{"compound": "A-site-ordered perovskite TmCu₃Mn₄O₁₂", "method": "r²SCAN", "remark": "4f moments left out", "maximum atomic magnetic moment μ_max [μB]": 2.70, "spontaneous magnetization [T]": 0.62, "abs(P(EF)) [%]": 100, "E(lowest non-FM order) − E(FM) [meV per magnetic atom]": -88}
{"compound": "KNbAs₂O₈", "space_group": "P2₁/c", "method": "r2SCAN, of the electrons alone, at long wavelengths", "birefringence Δn": 0.086, "refractive index": 1.707}
{"compound": "orthorhombic MgSiN2", "space_group": "Pna21", "method": "r2SCAN+rVV10", "V/N [Å³ per atom]": 10.6}
{"compound": "Hf₆CoSb₂", "space_group": "P-62m", "method": "r²SCAN", "ΔEf [eV/atom]": -0.52}
{"compound": "kesterite Cu₂ZnGeTe₄", "system": "gap: HSE06", "method": "r2SCAN+rVV10, with independent particles", "absorber thickness for OD = 3 at λ = 193 nm [nm]": 48, "193 nm refractive index (RI) of the film": 1.67, "imaginary part of the film's refractive index at 193 nm": 2.24}
{"compound": "LaOSe", "space_group": "Cmce", "method": "HSE06+D3", "net magnetic moment μ [μ_B/atom]": 0.00}
{"compound": "Fe₈Al₃", "space_group": "R-3m", "method": "phonons alone in PBEsol, with the spins held in order, at 300 K", "electronic mean free path ℓ (300 K, phonon scattering only) [nm]": 9.6, "ρph(300 K) [μΩ-cm]": 19.24}
{"compound": "Y2ZrN3", "space_group": "P-3m1", "method": "r2SCAN, at 300 K with vibrations", "mean atomic volume at T = 300 K (r²SCAN, lattice vibrations included) [Å³ per atom]": 13.74}